{"compound": "Au6CuInSn8", "space_group": "P-3m1", "system": "Bi substituting for Sn (site 2 of 4), 1 in 24", "method": "LDA", "remark": "doubtful", "density of states within about 0.4 eV of the Fermi energy [states/eV per atom]": 0.363}
{"compound": "Ti4Mo5", "space_group": "#139", "method": "rMS-RPBEl", "density of states within about 0.4 eV of the Fermi energy [states/eV per atom]": 1.116}
{"compound": "D03-ordered triiron aluminide", "system": "Cu_Al, 1 out of 8", "method": "r2SCAN", "density of states within about 0.4 eV of the Fermi energy [states/eV per atom]": 0.739, "DOS spin polarization near E_F [%]": -55.23, "total magnetization of the cell [μB]": 60.92, "largest atomic spin magnetic moment [μB]": 2.797}
{"compound": "aluminum diboride", "space_group": "#191", "system": "Ag_Al, 1 out of 24", "method": "r2SCAN+rVV10", "density of states within about 0.4 eV of the Fermi energy [states/eV per atom]": 0.121}
{"compound": "Zr6C5O", "space_group": "#12", "system": "N_C (site 1 of 3), 1 out of 20", "method": "r2SCAN+SOC", "density of states within about 0.4 eV of the Fermi energy [states/eV per atom]": 0.218}
{"compound": "B2 PdAl", "space_group": "Pm-3m", "system": "Si substituting for Pd, 1 in 16", "method": "r2SCAN+SOC", "density of states within about 0.4 eV of the Fermi energy [states/eV per atom]": 0.278}
{"compound": "Zr4SnC2Sb", "space_group": "P-6m2", "system": "neutral Zr vacancy (site 2 of 2), 32-atom cell", "method": "r2SCAN", "density of states within about 0.4 eV of the Fermi energy [states/eV per atom]": 0.408}
{"compound": "L12 TiRh3", "method": "PBEsol+SOC", "density of states within about 0.4 eV of the Fermi energy [states/eV per atom]": 0.917}
{"compound": "Zr2Pd9Ge", "space_group": "P4/mmm", "system": "neutral Zr-on-Pd antisite (site 4 of 4), 24-atom cell", "method": "r2SCAN", "density of states within about 0.4 eV of the Fermi energy [states/eV per atom]": 0.345}
{"compound": "ordered NiS0.5Se1.5", "space_group": "#12", "method": "LDA", "density of states within about 0.4 eV of the Fermi energy [states/eV per atom]": 0.482}
{"compound": "FeCo5Ni12", "space_group": "Cmmm", "method": "r2SCAN+rVV10", "density of states within about 0.4 eV of the Fermi energy [states/eV per atom]": 0.878, "DOS spin polarization near E_F [%]": -67.96, "largest atomic spin magnetic moment [μB]": 3.056}
{"compound": "LaN2", "space_group": "#139", "system": "neutral V_N, periodic cell with 24 atoms", "method": "r2SCAN", "density of states within about 0.4 eV of the Fermi energy [states/eV per atom]": 0.507}